r²SCAN predicts that an In atom (neighbours O at 2.04, 2.13 and 2.26 Å; nearest metal Ga at 3.26 Å; 3.55 Å from the defect) with the most spin in its sphere at an O vacancy holding one H (charge 0; as H on metal; the missing O was bonded to 2 In, 1 Ga and 1 Zn; nearest metals Ga at 1.8 Å, Zn at 1.8 Å, In at 2.3 Å, In at 3.5 Å and In at 3.6 Å) in amorphous InGaZnO₄ quenched at 270 K/ps (remark: a learned potential made the glass; this form is never the stable one in HSE06) has a net s spin on the atom (in its PAW sphere) of 0.147 electrons, a net p spin on the atom (in its PAW sphere) of 0.089 electrons and a net d spin on the atom (in its PAW sphere) of 0.004 electrons.